NaYO2 (R-3m, No. 166) by an optimally tuned hybrid (PBE-based) -> tuned short-range Fock exchange fraction α 27.7 %, position variance ⟨r²⟩ − ⟨r⟩² of the tuning Wannier function 1.18 Å²